With r2SCAN+rVV10, we obtain for Mo2S8TiV (space group P-1) (remark: doubtful: the cell and its end members may not have kept one structure) an energy of mixing from VMoS4 and TiMoS4 in the C2/m structure of -1.410 meV/atom.